Computed values

hybrid DFT (HSE06) run on C dangling bond (three Si back bonds) near the interface of SiO2 with the polar faces of 4H-SiC, 0.8 Å into the 4H-SiC from interface 2, the C face, (000-1), of 4H-SiC against SiO2, total charge +1, reaction: C-H → bare C + H in a nearby bond (remark: one path at one site in one model; the products have a lower arrangement; this method missed its lab check) finished: energy of the final state relative to the neutral passivated site alone and a hole at the valence edge of 4H-SiC = 2.44 eV